{"compound": "polar o-phase HfO2 (Pca2_1) doped with Sr on 3.12% of cation sites, with 1.56% of the O sites vacant for charge compensation and a further 3.12% vacant uncompensated", "system": "σ = 0, single SQS configuration, Hf31SrO61", "method": "r2SCAN+rVV10", "remark": "not checked against measurements", "computed band-gap energy (counting any defect levels) [eV]": 1.81}
{"compound": "single GaSe-type InS layer on a single SnSe2 layer in antiparallel orientation and AbC AccA registry", "system": "stacking order: bottom → top, anions: uppercase, in-plane lattices: strained to match", "method": "HSE06 on r2SCAN+rVV10 geometries", "remark": "not checked against measurements", "computed band-gap energy [eV]": 1.50}
{"compound": "perovskite SrZrO3 with 1 substitutional In_Zr and 1 interstitial H in 8 formula units", "system": "space group P1, fully optimized lattice, most stable atomic arrangement found", "method": "HSE06 on r2SCAN+rVV10 geometries", "remark": "not checked against measurements", "computed band-gap energy [eV]": 5.11}
{"compound": "polar Pca2₁ Hf0.5Zr0.5O2 containing Lu on 6.25% of cation sites together with compensating O-site vacancies on 1.56% of O sites", "system": "(001) film with εxx = εyy = -2% in the film plane, one Hf15Zr15Lu2O63 SQS supercell, homogeneous reversal via space group Pbcm, O atoms traversing the cation planes", "method": "HSE06 on r2SCAN+rVV10 geometries", "computed band-gap energy (at the transition state) [eV]": 4.62}